Calculated properties

compound & symmetry & case & functional & remark & result & measured \\
\hline
VCr7 & I4/mmm & - & DFT-LDA & doubtful: it includes the strain energy of another functional's geometry & enthalpy of formation -0.02 eV atom⁻¹ & - \\
Heusler-type Mn3Si & - & - & SCAN+rVV10 & - & D(E) averaged from about 0.2 eV below to about 0.2 eV above EF 0.713 states/eV per atom; average Fermi velocity 2.549 10⁵ m/s; spin polarisation in the vicinity of the Fermi level 23.03 %; maximum local spin moment 3.166 Bohr magnetons & ordered moment 1.7 μB (DO3, for Mn, B site, neutron diffraction) \\
Na6PO5Br & F-43m & - & MACE-MPA-0 (machine-learned potential) & - & lowest ω_opt(Γ) (< 0 if imaginary) 55.44 cm⁻¹ & - \\
SbBi3 & Im-3m & - & LAK & - & D(E) averaged from about 0.2 eV below to about 0.2 eV above EF 0.574 states/eV per atom & - \\
AlB5N3As3 & Amm2 & - & hybrid DFT (HSE06) & - & D(E) averaged from about 0.4 eV below to about 0.4 eV above EF 0.153 states/eV per atom & - \\
EuNiSn3 & I4mm & (001)-plane biaxial strain: -0.8% & DFT (PBEsol) & - & out-of-plane strain normal to (001) 0.744 % & - \\
As2Mg6Mn & P-62m & - & DFT (r2SCAN) & - & net spin moment 0.46 Bohr magnetons per atom & - \\
AgSnZr & P-62m & in the unit cell of ZrAgAl & PET-MAD-S 1.6 (machine-learned potential) & - & bulk elastic modulus 184 GPa & - \\
Rb2S4Sn2Sr & C2/m & (001)-plane biaxial strain: -1% & WC & - & orientationally averaged effective hole mass (harmonic average) 0.574 mₑ & - \\
Al2GeS4 & C2/m & - & DFT (PBEsol) & doubtful: the gap is so narrow that the bands may be inverted & conduction-band effective mass 0.22 mₑ & - \\
C31H19N3 & Cc & at 1.5 GPa & rVV10 & - & lattice constant a 16.18 Å; b 13.87 Å; lattice parameter c 8.652 Å; ρ 1.491 g/cm³; ⟨dNN⟩ 1.167 Å; minimum first-shell distance around H 1.084 Å & - \\
Al5Co2Ni2Rh & P4/mmm & - & HISS & - & V/N 11.6 A^3/atom & - \\
Sn2C5Si & Pmm2 & - & DFT (r2SCAN) & - & V/N 13.0 A^3/atom & - \\
AlGa2InMn2 & Cm & - & DFT (PBEsol) & - & V/N 16.6 A^3/atom & - \\
Sr4Ir4Ga2SiGe & I4mm & +2.4% uniaxial strain along [100], other dimensions held & DFT (r2SCAN) & - & D(E) averaged from about 0.4 eV below to about 0.4 eV above EF 0.455 states/eV per atom; strain energy per atom 6.706 meV/atom; σ (uniaxial, tension positive) 3.795 GPa & - \\
Ga8Se3Te5 & Pm & Pm site ordering, fraction of unlike pairs = 36% & B3PW91 & - & computed VBM–CBM gap 1.53 eV & - \\
CuGa4Ni5 & P4/mmm & (001)-plane biaxial strain: -1.6% & PET-OMAD-S (machine-learned potential) & - & strain energy per atom 1.287 meV/atom; average in-plane stress (tensile positive) -0.904 GPa & - \\
As2MnO6 & P-31m & in the unit cell of MnSb2O6 & DFT-LDA & - & D(E) averaged from about 0.2 eV below to about 0.2 eV above EF 0.100 states/eV per atom; spin polarisation in the vicinity of the Fermi level 97.33 %; maximum local spin moment 4.625 Bohr magnetons & - \\
AsBi2Cd2Ge2P & P1 & P1 site ordering, fraction of unlike pairs = 50% & DFT (r2SCAN) & - & V/N 28.8 A^3/atom & - \\
AgF2 & Cmce & +0.5% biaxial strain in the (010) plane & HSE06+D3(BJ) & - & D(E) averaged from about 0.2 eV below to about 0.2 eV above EF 0.388 states/eV per atom; strain energy per atom 0.256 meV/atom; average in-plane stress (tensile positive) 0.634 GPa & - \\
Al3Cu5Ni4 & P3m1 & - & DFT (PBEsol) & - & enthalpy of formation -0.29 eV atom⁻¹ & - \\
Bi2BrClO2 & - & ultrathin sheet, -1% in-plane biaxial strain & DFT (r2SCAN) & without LO-TO splitting & maximum zone-center phonon frequency (no LO-TO splitting) 546 cm⁻¹ & - \\
Cs2La2Se3Te & P3m1 & (11-20)-plane biaxial strain: +3% & DFT (PBEsol) & doubtful & conduction-band effective mass 0.58 mₑ & - \\
HfPbSe3 & Amm2 & - & DFT (PBEsol) & - & lowest ω_opt(Γ) (< 0 if imaginary) -30.98 cm⁻¹; reflectance at 589 nm 47.79 %; index of refraction at 589 nm 4.298; 589 nm extinction coefficient 2.205; index of refraction at 193 nm 1.507; onset of the high-absorption region (α ≥ 10/μm) 1.538 eV & - \\
CuS & P21/c & in the unit cell of AuS & hybrid DFT (HSE06) & - & computed VBM–CBM gap 0.00 eV & - \\
CuAs2O4 & P42/mbc & - & PBE0 & - & computed VBM–CBM gap 4.35 eV & - \\
Tl2CdPbS4 & I-42m & - & TM & doubtful: the gap is so narrow that the bands may be inverted & conduction-band effective mass 0.42 mₑ & - \\
Cr4Ir4Mn & Imm2 & - & MACE-MPA-0 (machine-learned potential) & not the ground state; without LO-TO splitting & maximum zone-center phonon frequency (no LO-TO splitting) 202 cm⁻¹ & - \\
hexagonal La2O3 & P-3m1 & - & PBE0@PBE & - & computed minimum direct band gap 6.540 eV & La2O3 (C-form, Ia-3): optical gap 5.6 eV (film, onset of strong absorption, UV absorption edge) \\
NpSi & P21/m & +4.5% biaxial strain in the (100) plane & PBEsol+SOC & - & net spin moment 0.00 Bohr magnetons per atom & - \\
C13H10N4O5 & C2 & P = 2 GPa & HISS & doubtful & orientationally averaged effective hole mass (harmonic average) 2.416 mₑ & - \\
BrCsF6 & R-3m & uniaxial strain ∥ [0001]: -1.5% & DD-PBE0 & - & computed VBM–CBM gap 7.63 eV & - \\